Computed values

trigonal Al2Cu3Hf2Pd (space group P3m1) by r2SCAN -> bulk modulus B 150 GPa
triclinic C26H8F2N4S4 (space group P-1) by r²SCAN+rVV10 -> bulk modulus B 16 GPa
Nb2PtSn (space group P4/mmm) by r2SCAN -> bulk modulus B 191 GPa
CrNi6Au (space group P4/mmm) by r2SCAN -> bulk modulus B 190 GPa
La3Pt4Al4 (space group Immm) by r2SCAN -> bulk modulus B 111 GPa
tetragonal Mg3Zr4 (space group I4/mmm) by r2SCAN -> bulk modulus B 60 GPa
orthorhombic Au2Mg8Ru (space group Immm) by r2SCAN -> bulk modulus B 68 GPa
hexagonal Ga4Ge2In3 (space group P-62m) by r2SCAN -> bulk modulus B 54 GPa
orthorhombic GeO4PbSr (space group P212121) by r2SCAN -> bulk modulus B 64 GPa
monoclinic Ni2Si4Ti3 (space group C2/m) by r2SCAN -> bulk modulus B 165 GPa
tetragonal MnNi4Zn5 (space group P4/mmm) by r2SCAN -> bulk modulus B 139 GPa
YPtGa2 (space group Cmcm) by r2SCAN -> bulk modulus B 117 GPa
tetragonal CoCr4V5 (space group P4/mmm) by r2SCAN -> bulk modulus B 152 GPa
GeSi (space group P-6m2) by r2SCAN -> bulk modulus B 84 GPa
hexagonal AsIrLa (space group P63/mmc) by r2SCAN -> bulk modulus B 119 GPa
cubic cobalt distannide (space group Fm-3m) by r2SCAN -> bulk modulus B 104 GPa
orthorhombic AsHfSe (space group Immm) by r2SCAN -> bulk modulus B 104 GPa
CoGaAl2 (space group Cmcm) by r2SCAN -> bulk modulus B 120 GPa
rhombohedral Al8La3Sr (space group R3m) by r2SCAN -> bulk modulus B 65 GPa
tetragonal AlPd5Ti (space group P4/mmm) by r2SCAN -> bulk modulus B 169 GPa
BaYZn2Ge2 (space group P63/mmc) by r2SCAN -> bulk modulus B 62 GPa
tetragonal HfMn2Si2 (space group I4/mmm) by r2SCAN -> bulk modulus B 164 GPa
orthorhombic MoTiV2 (space group Immm) by r2SCAN -> bulk modulus B 164 GPa
tetragonal Br5IRb2Ti (space group I4mm) by r²SCAN+rVV10 -> bulk modulus B 16 GPa
monoclinic InSn3Sr3 (space group C2/m) by r2SCAN -> bulk modulus B 37 GPa
Sr2SiSe2S2 (space group P21/m) by r²SCAN+rVV10 -> bulk modulus B 40 GPa
Ba8Ag (space group I4/mmm) by r2SCAN -> bulk modulus B 9 GPa
triclinic CoO16P4V3 (space group P1) by r²SCAN+U -> bulk modulus B 55 GPa
cubic CPbSc3 (space group Pm-3m) by r2SCAN -> bulk modulus B 104 GPa
monoclinic As2Ba3P2Zn2 (space group C2/m) by r²SCAN+rVV10 -> bulk modulus B 49 GPa
TaNb3Ga2C2 (space group P3m1) by r2SCAN -> bulk modulus B 193 GPa
orthorhombic CoPt2 (space group Pnma) by r2SCAN -> bulk modulus B 242 GPa